crystal & case & method & remark & ΔE$_{mix}$ vs. isostructural 2D HfSTe and 2D HfSSe [meV per atom] \\
\hline
ordered HfSTe$_{0.5}$Se$_{0.5}$ & 2D sheet & rev-vdW-DF2 & doubtful: it includes the strain energy of another functional's geometry & 0.974 \\
ordered HfSTe$_{0.25}$Se$_{0.75}$ & 2D sheet & DFT (PBEsol) & doubtful: the reference from which the result counts may be unsound & 1.556 \\